Calculations on the gas-phase reaction TiI4 + SiH4 → TiHI3 + SiH3I with transition-state theory on ωB97M-V//PBE0-D3(BJ) (remark: not checked against measurements) yield a log10 k_eff (s⁻¹) per molecule at 100 Pa co-reactant pressure and 200 °C of -9.2, a log10 k_eff (s⁻¹) per molecule at 100 Pa co-reactant pressure and 300 °C of -7.1 and a log10 k_eff (s⁻¹) per molecule at 100 Pa co-reactant pressure and 400 °C of -5.5.
Calculations on the gas-phase dissociation GaMe(dmae) → Ga(dmae) + CH3 (dmae: 2-dimethylaminoethoxo) with ωB97M-V//ωB97X-D3(BJ) (remark: not checked against measurements) yield a D_0 of 1.04 eV.
Calculations on C on Si's site next to a vacancy of O in α-quartz SiO2 (P3221) (charge +1, spin 1/2, about C1 symmetry, nucleus: O with 2 Si at 1.62 Å, 1.62 Å from the atom with the most spin, the lower in isotropic coupling's size of 2 such) with HSE (remark: this charge is never the stable one) yield a ¹⁷O isotropic hyperfine coupling constant of -87.5 MHz, an anisotropic part b of the ¹⁷O hyperfine interaction (A∥ = a_iso + 2b) of -7.20 MHz, a ¹⁷O quadrupole coupling constant of -5.46 MHz, a nuclear quadrupole coupling asymmetry η of 0.20, a local spin population from Voronoi analysis of 0.053 electrons and a net s-electron spin within the atom's projector augmented-wave sphere of 0.010 electrons.
Calculations on gallium sesquioxide (C2/m) (β-Ga2O3 structure type with b < c < a and β = 104°, under (010) biaxial tension, equal in-plane strains, zero out-of-plane normal stress) with r²SCAN (remark: past the first instability in r2SCAN) yield a strain energy Es at biaxial strain ε = 14% of 327.4 meV/atom and a strain energy Es at biaxial strain ε = 16% of 394.9 meV/atom.